DFT (r2SCAN) gives an Cu atom inserted into amorphous Ge$_{2}$As$_{3}$Se$_{5}$ (total cell charge +2, mean over cells of the lowest-energy site) (remark: this method missed its lab check; a learned potential made the glass; the guest binds to a flaw of the glass in some cells; charge or spin leaves the guest in some cells) a first-neighbour distance of the Cu atom of 2.38 Å.
rev-vdW-DF2 predicts that the band of the antisymmetric C-H stretch of CH3 bonded to N (the higher in wavenumber of 2 such; 3 modes per cell) at the reacting site after the step Si-H* + HfCp(NMe2)3 → Si-Hf(C5H5)(NMe2)2* + HNMe2 on H/Si(100)-(2×1) at 1 ML coverage (one H on each dimerized Si) (cell covering 1.2 square nanometres) (remark: not checked against measurements; the product may have lower forms) has an infrared intensity I$_{⊥}$ (per cell, field perpendicular to the surface plane) of 4.3 km/mol.
B2GP-PLYP-D3(BJ)//ωB97X-D3(BJ) gives the gas-phase dissociative ionization e⁻ + SiH2(CO) → SiH(CO) + H⁺ + 2 e⁻ (remark: not checked against measurements) a thermochemical onset at 0 K of 16.49 eV.
ωB97M-V//r2SCAN+rVV10 gives the reaction O-H* + Ru(cymene)(chd) → O-Ru(cymene)(chd·H)* (Ru(cymene)(chd) = (1,3-cyclohexadiene)(p-cymene)ruthenium) at a full inhibitor layer of (dimethylamino)trimethylsilane (bound by SiMe3(NMe2) + H* → SiC3H9* + C2H7N; 2.8 per nm²), less one molecule per cell, on amorphous SiO$_{2}$ with 4.1 OH per 100 Å² of surface (cell footprint 1.45 nm²) (remark: not checked against measurements; one patch of a glass that a learned potential made; the slab has a lower form) a ΔE, separated reactants → adsorbed products of -0.40 eV.
r2SCAN on r2SCAN+rVV10 geometries gives a Cl atom (bonded to Zn of the surface; accepting an H bond from O) of reacted GaCl3 (split into Cl2Ga (on O) and Cl (on Zn)) on a-InGaZnO$_{4}$ functionalized with OH at 6.9 groups/nm² (at a coverage of 0.86/nm²) (remark: one small patch, and a learned potential made the glass; the surface is metastable, as it has a lower form; other products may be lower) an initial-state Bader charge of Cl (no core hole) of -0.67 e, a final-state partial charge on Cl from Bader analysis, including the charge of the core hole of 0.04 e and an adsorbate Bader electron gain in the core-hole state (overstates charge transfer) of 0.25.
ωB97M-V/SMD//B3LYP-D4 predicts that the attack of HF(aq) that breaks the Si–N bond of SiF$_{3}$-N(SiH$_{3}$)$_{2}$ (a cluster representing silicon nitride) (3 extra explicit H2O, [etchant] = 1 M, associative pathway) (remark: this method missed its lab check) has a ΔG(separated reactants → reactant complex) at 25 °C of 31.2 kJ mol⁻¹, a relative Gibbs free energy of TS1 (Si-F bond forming and 2 H transfers, 25 °C, separated reactants set to zero) of 34.0 kJ mol⁻¹, a ΔG for forming the first intermediate, an adduct, from the separate reactants at 25 °C of -0.1 kJ mol⁻¹, a Gibbs free energy of the second transition state (H transfer) relative to the separated reactants at 25 °C of 22.7 kJ mol⁻¹, a second-intermediate free energy referenced to the free reactants (adduct, 25 °C) of 0.1 kJ mol⁻¹ and a free energy of the Si–O bond-forming transition state TS3 relative to the isolated reactants at 25 °C of 14.1 kJ mol⁻¹.
transition-state theory on rev-vdW-DF2//r2SCAN+rVV10 gives (cyclopentadienyl)tris(dimethylamido)hafnium adsorbed on a full inhibitor layer of butanethiol (bound by BuSH + OH* → C4H9S* + H2O; 3.3 per nm²) on amorphous HfO$_{2}$ with 6.7 OH per 100 Å² of surface (1.19 nm² supercell, gas pressure 10 Pa) (remark: not checked against measurements; one patch of a glass that a learned potential made; with estimated vibrations) a log10(equilibrium coverage) of the molecularly adsorbed species at 250 °C, as a fraction of sites and with reactions neglected of -9.1.
rev-vdW-DF2 gives the reaction CH3C* + O* → CH2C* + OH* on Mo(110) (remark: this method missed its lab check) an E$_{act}$ vs. separately adsorbed reactants of 1.58 eV.